First-principles data

r²SCAN on HSE06 geometries predicts that the P-F pair (P_Si–F_O) in sinoite (Si2N2O) (charge -1, spin 1/2, about C1 symmetry, nucleus: F with 1 Si at 1.59 Å, part of the defect, 3.33 Å from the atom with the most spin) (remark: this charge is never the stable one; in a test radical the isotropic part was over 25% off the all-electron value) has a ¹⁹F isotropic hfc constant of -1.24 MHz and an axial component b of the fluorine-19 hyperfine interaction (A∥ = a_iso + 2b) of 1.01 MHz. r²SCAN on HSE06 geometries gives the F-B pair (F_O–B_Mg) in rock-salt MgO (charge -1, spin 1/2, about Cs symmetry, nucleus: F with 4 Mg at 1.88 to 2.18 Å, part of the defect, 2.55 Å from the atom with the most spin) (remark: in a test radical the isotropic part was over 25% off the all-electron value) a ¹⁹F isotropic hfc constant of 50.4 MHz and an axial component b of the fluorine-19 hyperfine interaction (A∥ = a_iso + 2b) of 17.3 MHz. PBEsol on HSE06 geometries predicts that the W-F pair (W_Hf–F_O) in ordered Hf0.5Zr0.5O2 [Pc] (polar orthorhombic phase, Hf and Zr in alternate (001) planes, charge +1, spin 1, on the O site with 2 Hf and 1 Zr at a mean 2.11 Å, about C1 symmetry, nucleus: F with 1 W at 2.14 Å, 1 Hf at 2.29 Å and 1 Zr at 2.31 Å, part of the defect, 2.14 Å from the atom with the most spin) (remark: in a test radical the isotropic part was over 25% off the all-electron value) has a ¹⁹F isotropic hfc constant of 5.43 MHz and an axial component b of the fluorine-19 hyperfine interaction (A∥ = a_iso + 2b) of -11.7 MHz. r²SCAN on HSE06 geometries predicts that the Sc-F pair (Sc_Si–F_C) in 4H-SiC (4H polytype, charge +1, spin 1/2, on the hexagonal site of C and the quasi-cubic site of Si, about Cs symmetry, nucleus: F with 2 Si at 1.88 to 1.89 Å and 1 Sc at 2.12 Å, part of the defect, 2.66 Å from the atom with the most spin) (remark: in a test radical the isotropic part was over 25% off the all-electron value) has a ¹⁹F isotropic hfc constant of 817 MHz and an axial component b of the fluorine-19 hyperfine interaction (A∥ = a_iso + 2b) of 83.7 MHz. DD-PBE0 on HSE06 geometries predicts that the Mg-F pair (Mg_Ga–F_N) in alpha-GaN (charge 0, spin 1/2, about C1 symmetry, nucleus: F with 1 Mg at 1.99 Å and 2 Ga at 2.02 to 2.03 Å, part of the defect, 2.69 Å from the atom with the most spin) (remark: this charge is never the stable one) has a ¹⁹F isotropic hfc constant of 1199 MHz, an axial component b of the fluorine-19 hyperfine interaction (A∥ = a_iso + 2b) of 91.4 MHz and a Voronoi atomic spin population ρ of 0.126 electrons. DD-PBE0 on HSE06 geometries predicts that the Y-F pair (Y_Hf–F_O) in HfO2 [Pca21] (charge +1, spin 1/2, on the O site with 3 Hf at a mean 2.10 Å, about C1 symmetry, nucleus: F with 2 Hf at 2.18 to 2.23 Å, 1 Y at 2.20 Å and 1 O at 2.40 Å, part of the defect, 3.16 Å from the atom with the most spin) (remark: the electron may be partly the host's own) has a ¹⁹F isotropic hfc constant of -0.80 MHz, an axial component b of the fluorine-19 hyperfine interaction (A∥ = a_iso + 2b) of 1.49 MHz and a Voronoi atomic spin population ρ of -0.001 electrons. HSE06 predicts that the vacancy-F pair (Va_O–F_O) in zircon (ZrSiO4) (charge -2, spin 1/2, about Cs symmetry, nucleus: F with 2 Zr at 2.08 to 2.26 Å, part of the defect, 4.32 Å from the atom with the most spin) (remark: in a test radical the isotropic part was over 25% off the all-electron value) has a ¹⁹F isotropic hfc constant of -38.3 MHz and an axial component b of the fluorine-19 hyperfine interaction (A∥ = a_iso + 2b) of -3.87 MHz. PBEsol on HSE06 geometries gives the Mg-F pair (Mg_Ti–F_O) in anatase TiO2 [I41/amd] (charge 0, spin 1/2, about C2v symmetry, nucleus: F with 1 Mg at 2.08 Å and 2 Ti at 2.08 Å, part of the defect, 4.25 Å from the atom with the most spin) (remark: this charge is never the stable one; in a test radical the isotropic part was over 25% off the all-electron value) a ¹⁹F isotropic hfc constant of -0.11 MHz and an axial component b of the fluorine-19 hyperfine interaction (A∥ = a_iso + 2b) of 0.67 MHz.